Calculated properties

PET-MAD-S 1.6 (machine-learned potential) predicts that Sc5RuAu4 (P4/mmm) has a bulk modulus of 109 GPa.